Simulation summary

formula; symmetry; case; theory; remark; result
hydroxyl-covered α-Al₂O₃(0001) surface bearing 15.3 bridging OH groups nm⁻²; -; "reaction O-H* + Ni(iPr-amd)2 → O-Ni(iPr-amd)* + HiPr-amd (first ligand exchange; iPr-amd = N,N'-diisopropylacetamidinato), A = 1.37 nm² per surface cell"; ωB97M-V//r2SCAN+rVV10; "r2SCAN+rVV10 missed its lab check on barriers; a higher saddle may lie on the way; a spin crossing wasn't calculated; crowded by its periodic images"; "activation barrier (from the adsorbed state) 0.49 eV; transition-state energy (relative to the separated reactants) -1.02 eV; reverse barrier (from the adsorbed products) 0.61 eV"
gaseous WCl5(NCO); -; name: pentachloro(isocyanato)tungsten; G0W0@ωB97X-D3(BJ)//ωB97X-D3(BJ); not checked against measurements; "binding energy of occupied level 7 (counted from the highest, with levels of like energy grouped) 13.9 eV; binding energy of occupied level 8 (counted from the highest, with levels of like energy grouped) 14.3 eV; binding energy of occupied level 9 (counted from the highest, with levels of like energy grouped) 14.3 eV; binding energy of occupied level 10 (counted from the highest, with levels of like energy grouped) 15.1 eV; binding energy of occupied level 11 (counted from the highest, with levels of like energy grouped) 15.3 eV; binding energy of occupied level 12 (counted from the highest, with levels of like energy grouped) 16.8 eV"
H at an interstitial site in amorphous In-Sn-Zn oxide (In:Sn:Zn = 4:1:1 at. ratio); -; H bound to a pair of In atoms at distances of 1.75 and 1.91 Å, q = -1, no O closer to H than the one at 2.59 Å; r2SCAN meta-GGA; "a learned potential made the glass; this method's wavenumbers just missed their lab check"; "highest harmonic wavenumber of H 1806 cm-1; Bader charge of H -0.38 e"
Ag; Fm-3m; Zr on Ag's site at the coherent twin boundary on (111), relative to its site in the bulk; RPBE on rescaled r2SCAN geometries (VASP); not checked against measurements; "site energy (0.0 Å from the fault's middle, in hexagonal stacking) 0.023 eV; site energy (2.4 Å from the fault's middle, in cubic stacking) -0.001 eV"
monoclinic hafnium(IV) oxide; -; S–Y complex (SO–YHf), charge +3, at a 3-fold site of O, C1 symmetry, atom: the defect's S, with 3 O, 3 Hf and 1 Y as neighbours; PBEsol at r2SCAN's lattice; "the structure may be metastable in r2SCAN; may depend on the cell's size and k-points"; single-atom (Einstein) wavenumber (stiffest axis, with all other atoms held) 480 cm-1
amorphous oxide with a metal composition of In:Ga:Zn = 2:1:2; -; "In atom (bonded to 4 O; 3.42 Å from the defect) at interstitial H (charge -1; as H on metal; nearest metals Zn at 1.7 Å, Zn at 1.8 Å, In at 3.0 Å, Ga at 3.0 Å and In at 3.2 Å)"; LAK on r2SCAN geometries; "such values missed their lab check, which had only other elements; a learned potential made the glass; usually not the lowest form at this charge"; quadrupole coupling C_Q of ¹¹⁵In -292 MHz
SiO2; -; recoiling Si atom, α-quartz structure, bonded to 4 O, 180-atom cell at 0 K, kicked about 3° off [0001], 42° from pointing at a bonded neighbour, on a line that passes 0.9 Å from the O atom 4.3 Å ahead, one trajectory after a recoil of 46.9 eV; r2SCAN molecular dynamics; -; distance of the struck atom from its site (at 414.99 fs) 4.97 Å
Ir(acac)3* -> Ir(CH₃C(O)CC(CH₃)O)(acac)2* + H* on Ir(111), NH precoverage 3.7 per nm²; -; 1.61 nm² cell, acac: acetylacetonate; RPBE//rev-vdW-DF2; "the layer has a lower arrangement that the search missed; the layer rearranges into a higher form than its reference, and a lower one may exist; the search may have missed a lower arrangement of the layer; the reactant is unbound in this method, so this means little"; activation barrier from the adsorbed reactant 0.66 eV
interstitial Mn atom in fluorinated silicate glass (SiOF) containing 7% F; -; net charge +1, mean of per-cell minimum-energy sites; r2SCAN meta-GGA; "this method missed its lab check; the glass is a bond-switching model"; distance from Mn to its nearest atom 2.30 Å
Si (elemental silicon); Fd-3m; As_Si at a 60-degree perfect dislocation, Burgers vector 1/2⟨110⟩, line along ⟨110⟩, glide plane (111), core structure: glide set, with a 5/7 ring and its core atoms paired along the line, one defect per 15.4 Å of line; r2SCAN meta-GGA; this method missed its lab check; "binding energy to the dislocation (positive if they attract, Fermi level 0.21 eV above the valence band) 0.29 eV; binding energy to the dislocation (positive if they attract, Fermi level 0.34 eV above the valence band) 0.28 eV"
Ge-H bond oxidation by H₂O₂ with HF in aqueous solution, GeH₂(GeH₃)-H cluster model of germanium; -; one-step oxidation by 1 molar preassociated etchant with 3 added explicit waters; ωB97M-V/SMD//B3LYP-D4; this method missed its lab check; "Gibbs energy of the reactant complex relative to the separated reactants (25 °C) 23.5 kJ/mol; Gibbs energy of the product complex relative to the separated reactants (25 °C) -342.6 kJ/mol"
amorphous HfAl2O5; -; one H2 molecule, at one cell's lowest site, centred 2.27 Å from the nearest atom of the undisturbed glass, closest contact H to O 2.03 Å; r2SCAN+rVV10; "not checked against measurements; a learned potential made the glass; for the intact gas, which may also react with the glass"; "solution energy (from the free gas, negative if bound) 0.22 eV; zero-point correction to the solution energy 0.17 eV"